When MgZrIrPt in I-4m2 is calculated with r2SCAN, the interband contribution to ε_2 at 3 eV is 14 and the interband contribution to ε_2 at 5 eV is 11.

We ran r2SCAN on strontium scandium nickel arsenide (Sr2ScNi3As4) in P-4m2, tetragonal and found that its interband contribution to ε_2 at 0.5 eV is 47, its interband contribution to ε_2 at 0.75 eV is 18, its interband contribution to ε_2 at 1 eV is 12, its interband contribution to ε_2 at 1.25 eV is 9.3, its interband contribution to ε_2 at 1.5 eV is 9.0 and its interband contribution to ε_2 at 2 eV is 10.

When GaGeSb in R-3m, rhombohedral is calculated with r2SCAN+rVV10, the interband contribution to ε_2 at 3 eV is 21 and the interband contribution to ε_2 at 5 eV is 11.

We ran r2SCAN on strontium indium aluminum germanide (SrInAlGe2) in P3m1, trigonal and found that its interband contribution to ε_2 at 3 eV is 28 and its interband contribution to ε_2 at 5 eV is 10.

We ran r2SCAN on the Mg-In-Sn compound MgIn8Sn2 in C2/m, monoclinic and found that its interband contribution to ε_2 at 3 eV is 9.6 and its interband contribution to ε_2 at 5 eV is 2.2.

We ran r2SCAN on palladium gold boride (Pd3Au2B) in Immm, orthorhombic and found that its interband contribution to ε_2 at 3 eV is 11 and its interband contribution to ε_2 at 5 eV is 5.4.

When the Sc-Ag-Sn compound Sc3Ag2Sn4 in C2/m, monoclinic is calculated with r2SCAN, the interband contribution to ε_2 at 3 eV is 12 and the interband contribution to ε_2 at 5 eV is 7.8.

When strontium silver zinc nitride (Sr2AgZnN) in P21/m, monoclinic is calculated with r2SCAN, the interband contribution to ε_2 at 0.5 eV is 31, the interband contribution to ε_2 at 0.75 eV is 27, the interband contribution to ε_2 at 1 eV is 12, the interband contribution to ε_2 at 1.25 eV is 4.7, the interband contribution to ε_2 at 1.5 eV is 4.0 and the interband contribution to ε_2 at 2 eV is 6.1.

When scandium palladium silicide (Sc6Pd5Si) in Cmmm, orthorhombic is calculated with r2SCAN, the interband contribution to ε_2 at 0.5 eV is 98, the interband contribution to ε_2 at 0.75 eV is 40, the interband contribution to ε_2 at 1 eV is 21, the interband contribution to ε_2 at 1.25 eV is 12, the interband contribution to ε_2 at 1.5 eV is 10 and the interband contribution to ε_2 at 2 eV is 7.1.

We ran r2SCAN on Cu3Si in P63/mmc and found that its interband contribution to ε_2 at 0.5 eV is 69, its interband contribution to ε_2 at 0.75 eV is 23, its interband contribution to ε_2 at 1 eV is 10, its interband contribution to ε_2 at 1.25 eV is 6.6, its interband contribution to ε_2 at 1.5 eV is 5.4 and its interband contribution to ε_2 at 2 eV is 12.

We ran r2SCAN on the Mo-Ga compound Mo3Ga8 in C2/m, monoclinic and found that its interband contribution to ε_2 at 0.5 eV is 8.9, its interband contribution to ε_2 at 0.75 eV is 9.0, its interband contribution to ε_2 at 1 eV is 10, its interband contribution to ε_2 at 1.25 eV is 12, its interband contribution to ε_2 at 1.5 eV is 14 and its interband contribution to ε_2 at 2 eV is 19.

When the Zr-Cr-Mn compound ZrCrMn in Imma, orthorhombic is calculated with r2SCAN, the interband contribution to ε_2 at 0.5 eV is 48, the interband contribution to ε_2 at 0.75 eV is 46, the interband contribution to ε_2 at 1 eV is 43, the interband contribution to ε_2 at 1.25 eV is 34, the interband contribution to ε_2 at 1.5 eV is 29 and the interband contribution to ε_2 at 2 eV is 24.